Simulation summary

With r2SCAN, we obtain for ZrSi2(131) surface (No. 63) a specific surface energy of 1.6 J/m2.